Calculated properties

At the r2SCAN+rVV10 and r2SCAN level, SrAg2TeSe (P3m1) shows a Froehlich coupling parameter of the electron polaron of 0.597, an electron polaron stabilization energy of 11 meV, an electron-polaron mass m_pol of 0.16 m0, a valence-band Fröhlich constant of 1.10, a stabilisation energy of the hole polaron of 21 meV and a hole polaron effective mass of 0.62 m0.

According to r2SCAN meta-GGA, KPrPdO3 (C2/m) (evaluated at temperature T = 300 K) has a median v_g of heat-carrying phonons along the κ_max direction of 2.7 km s⁻¹ and a median lifetime of heat-carrying phonons along the direction of highest thermal conductivity of 14 ps.

At the r2SCAN+U level, MgVO3 (Cmcm) (evaluated at temperature T = 600 K) shows a frequency below which phonons contribute 50% of κ_L in 100 nm grains of 102 cm⁻¹ and a frequency below which phonons contribute 90% of κ_L in 100 nm grains of 527 cm⁻¹.

According to r2SCAN meta-GGA, Ti3Mn2Ag (P4/mmm) has a Drude plasma frequency in the a direction of 3.4 eV and a plasma energy along the c axis of 3.6 eV.

At the r2SCAN+U level, Ba3Hf2MoO9 (C2/m) shows a maximum phonon frequency of 809 cm⁻¹, an average phonon frequency of 290 cm⁻¹, a first-moment Debye temperature of 557 K, a largest gap in the phonon spectrum of 58 cm⁻¹, a zero-point energy (ZPE) of 54.0 meV atom⁻¹ and a specific heat at constant volume at 298 K of 0.306 J/g·K.

At the r2SCAN meta-GGA level, CuZn3InS5 (P1) shows a heat of formation of -0.83 eV per atom.

According to HSE06 + SOC, holes in BaAu2GeSeS3 (P1) has a maximum PF/τ at room temperature of 3.4 ×10¹⁰ W/(m K² s), a maximum PF/τ at 600 K of 9.0 ×10¹⁰ W/(m K² s) and a maximum PF/τ at 900 K of 15 ×10¹⁰ W/(m K² s).

According to r2SCAN + SOC, holes in Bi3ScS6 (R-3) (remark: The undoped crystal's own electrons and holes change the coefficient by 10 μV/K or more up to 10¹⁸ per cm³ at 900 K, and the second set's often at heavier doping and lower temperature too. Those values hang on the gap, and on giving electrons and holes the same relaxation time. r2SCAN usually makes a gap too narrow. HSE06 gives these bands a gap of 1.78 eV) has a maximum PF/τ at room temperature of 20 ×10¹⁰ W/(m K² s), a maximum PF/τ at 600 K of 25 ×10¹⁰ W/(m K² s) and a maximum PF/τ at 900 K of 27 ×10¹⁰ W/(m K² s).